According to r2SCAN meta-GGA, an As-on-O substitution (site 1 of 3) in Sr2MgMoO6 (P-1, no. 2) (1 in every 18 substituted) has a net spin magnetization integrated over the cell of 1 Bohr magnetons and a largest local magnetic moment (spin contribution) of 0.441 Bohr magnetons.
According to mBEEF, neutral interstitial O in IrIn2BiO8 (Cmmm, no. 65) (24-atom supercell) (remark: not the ground state) has a net spin magnetization integrated over the cell of 4 Bohr magnetons and a largest local magnetic moment (spin contribution) of 1.069 Bohr magnetons.
According to DFT (PBEsol), a neutral Cr interstitial in Zn2Cr3AlSe8 (R-3m) (28-atom cell) (remark: doubtful: the moment doesn't fit the electron count, so bands are partly filled on this k-mesh) has a net spin magnetization integrated over the cell of 22.59 Bohr magnetons and a largest local magnetic moment (spin contribution) of 3.627 Bohr magnetons.
According to rev-vdW-DF2, a neutral Sn vacancy (site 1 of 3) in CdSnO2 (P1, no. 1) (24-atom supercell) has a net spin magnetization integrated over the cell of 0.091 Bohr magnetons and a largest local magnetic moment (spin contribution) of 0.011 Bohr magnetons.
At the r2SCAN meta-GGA level, a F-on-O substitution in Fe2O3 (R-3c, no. 167) (doped with 16.7% fluorine) (remark: doubtful: the cells may be in different spin or electronic states, so their differences needn't come from the stated change) shows a net spin magnetization integrated over the cell of 19 Bohr magnetons.
At the DFT-LDA level, P substituting for O (site 2 of 8) in Na3HS2O8 (P21/c) (1 in 32) shows a net spin magnetization integrated over the cell of 1 Bohr magnetons and a largest local magnetic moment (spin contribution) of 0.086 Bohr magnetons.
At the ωB97X level, a Ti-on-Mg substitution in NiAs-type MgTe (1 in every 36 substituted) shows a net spin magnetization integrated over the cell of 2 Bohr magnetons and a largest local magnetic moment (spin contribution) of 1.595 Bohr magnetons.
According to optB86b-vdW, a neutral Al vacancy (next to 4 P) in GaAl3P3Sb (P3m1, no. 156) (32-atom supercell) (remark: doubtful: the moment doesn't fit the electron count, so bands are partly filled on this k-mesh) has a net spin magnetization integrated over the cell of 0.862 Bohr magnetons and a largest local magnetic moment (spin contribution) of 0.147 Bohr magnetons.
According to DSH, a Sb-on-Be substitution in wurtzite BeO (P63mc, no. 186) (1 in every 24 substituted) has a net spin magnetization integrated over the cell of 1 Bohr magnetons and a largest local magnetic moment (spin contribution) of 0.516 Bohr magnetons.
According to HISS, an Ag-on-Fe substitution in K2FeGeTe4 (I-42m, no. 121) (1 in every 4 substituted) has a net spin magnetization integrated over the cell of 13 Bohr magnetons and a largest local magnetic moment (spin contribution) of 3.913 Bohr magnetons.
At the OFR2 level, N substituting for O in SrRuOsO6 (P312) (2.78% N) (remark: doubtful) shows a net spin magnetization integrated over the cell of 1 Bohr magnetons and a largest local magnetic moment (spin contribution) of 1.337 Bohr magnetons.
According to r2SCAN meta-GGA, neutral interstitial Te in SrRuTeO6 (P312, no. 149) (27-atom supercell) has a net spin magnetization integrated over the cell of 4 Bohr magnetons and a largest local magnetic moment (spin contribution) of 1.241 Bohr magnetons.